Simulation summary

Q: What does MACE-MPA-0 (machine-learned potential) give for GeHf2N4 (Pm, #6)?
A: The bulk modulus is 92 GPa.

Q: What does PET-OMat-S (machine-learned potential) give for Fe3Pd2 (I4/mmm, #139)?
A: The bulk modulus is 128 GPa.

Task: estimate the PET-OMAD-S (machine-learned potential) result for Sr2Hg4CdSn (R-3m, #166).
Answer: bulk modulus 41 GPa

Q: What does MACE-MPA-0 (machine-learned potential) give for PbB2SnO6 (R-3, #148)?
A: The bulk modulus is 109 GPa.

Task: estimate the DFT-PBEsol result for MnCoNi6 (P4/mmm, #123).
Answer: bulk modulus 214 GPa

Q: What does GFN1-xTB (tight binding) give for ordered GaP0.2As0.8 (I-4, #82)?
A: The bulk modulus is 59 GPa.

Q: What does DFT-PBEsol give for B2 IrAl (Pm-3m, #221)?
A: The bulk modulus is 250 GPa.

Task: estimate the rigid-ion Morse (force field) result for TiSiO4 (Cmmm) (at 5 GPa).
Answer: bulk modulus 291 GPa

Task: estimate the GFN1-xTB (tight binding) result for InN (P-6m2, #187) (remark: doubtful: the cell is unstable against strain in DFT).
Answer: bulk modulus 107 GPa
Measurements on InN (wurtzite, P63mc) find a bulk modulus of 126 GPa.

Q: What does PET-OMat-S (machine-learned potential) give for Ti2HfCN2 (Immm, #71)?
A: The bulk modulus is 247 GPa.

Task: estimate the PET-OMAD-S+D3(BJ) (machine-learned potential) result for HfPtSe4 (P2/m, #10).
Answer: bulk modulus 49 GPa

Q: What does EAM (force field) give for Fe2Pt3Pd3 (P4mm)?
A: The bulk modulus is 231 GPa.